crystal  case  method  Si-H distance at the transition state (a bond that the reaction forms) [Å]  scissile Si–O bond length in the transition structure [Å]  lower bound on the imaginary frequency of the transition state [cm⁻¹]
F-covered SiO₂(0001) (α-quartz, 9.7 F/nm²)  etch step (*O)2SiF2 + H(g) → (*O)SiHF2 + *O• (H• breaking the Si-O back bond, from the Si side), lateral cell size: 1.44 nm²  r2SCAN+rVV10  1.48  2.04  261